First-principles data

crystal & space group & case & functional & remark & result \\
\hline
HfTiZrS3Se3 & R3 & - & LDA (VWN) & doubtful: it includes the strain energy of another functional's geometry & energy of mixing ΔE_mix (reference states: Hf2ZrS3Se3 and Ti2ZrS3Se3, both in space group R3) 7.759 meV/atom \\
Zn2AlNO2 & Cmc21 & - & DFT-HSE06 & - & theoretical widest band gap in the vicinity of the Fermi level 3.316 eV; theoretical gap between the highest occupied and lowest unoccupied levels 3.316 eV \\
In2Ga2AlSb5 (100) surface & I-4m2 & t_film = 8.9 Å & DFT-HSE06 & - & mean distance to the closest neighbouring atom 2.694 angstrom; z_max − z_min of the slab's atomic positions 7.505 angstrom; shortest interatomic contact 2.633 angstrom \\
B4PAsSb2 & R3m & Ge_As defect, 1 of 4 replaced & DFT-HSE06 & - & theoretical widest band gap in the vicinity of the Fermi level 0.909 eV; theoretical gap between the highest occupied and lowest unoccupied levels 0.000 eV \\
BaAu3Ge & - & slab model of the (100) surface, ≈12-Å-thick layer with the outermost Au substituted by Zn, indices in the ordered crystal's lattice basis & DFT-r2SCAN & - & vacuum work function 3.65 eV \\
Cs2Ga2As2O & C2/m & - & DFT-r2SCAN & - & volume per atom 26.7 Å^3/atom \\
double perovskite Ba2MoNiO6 & - & Li_i× defect, 40 atoms/cell & DFT-r2SCAN & not the ground state & total magnetic moment per cell 9 μB; largest local spin magnetic moment μ_spin 1.701 μB \\
Ca2Pt2Cd (010) surface & Immm & t_film = 11.6 Å & DFT-HSE06 & - & theoretical band-gap energy 0.00 eV \\
CsGaP & Immm & Si_P defect, 1 of 10 replaced & DFT (LDA) & doubtful: it includes the strain energy of another functional's geometry & substitution energy 1.62 eV \\
HfZrCN (11-20) surface & P3m1 & t_film = 8.0 Å & optB88-vdW & doubtful: it includes the strain energy of another functional's geometry & surface energy σ 3.03 J/m2 \\
NbWMo2Si8 & I4/mmm & V_Si× defect (next to 4 Mo, 5 Si and 1 W), 24 atoms/cell & DFT-r2SCAN & - & N(E) within ~0.4 eV of EF 0.374 states/eV per atom \\
CdGaAsS & R3m & - & B1WC & - & theoretical band-gap energy 1.35 eV \\